Simulation summary

With HSE06 hybrid DFT, we obtain for a vacancy–hydrogen defect pair (Va_O–H_i) in alpha-Al2O3 (charge 0, spin 1/2, about C1 symmetry, nucleus: Al with 1 H at 1.65 Å and 5 O at 1.85 to 2.00 Å, 3.43 Å from the atom with the most spin) (remark: this charge is never the stable one) a ²⁷Al CQ of -6.05 MHz, an asymmetry of the EFG tensor of 0.50, a net unpaired spin inside the atomic Voronoi polyhedron of 0.044 electrons, a s-projected spin magnetization within the atom's PAW sphere of 0.026 electrons, a p-orbital spin population in the atom's PAW sphere of 0.025 electrons and a d-projected spin magnetization within the atom's PAW sphere of 0.008 electrons.
Calculations on carbon incorporated on the nitrogen sublattice (CN) in AlN (charge 0, spin 1/2, about Cs symmetry, nucleus: Al with 3 N at 1.89 Å and 1 C at 1.93 Å, 1.93 Å from the atom with the most spin) with HSE06 hybrid DFT yield a ²⁷Al CQ of -5.05 MHz, an asymmetry of the EFG tensor of 0.25, a net unpaired spin inside the atomic Voronoi polyhedron of 0.004 electrons, a s-projected spin magnetization within the atom's PAW sphere of -0.003 electrons, a p-orbital spin population in the atom's PAW sphere of -0.004 electrons and a d-projected spin magnetization within the atom's PAW sphere of 0.004 electrons.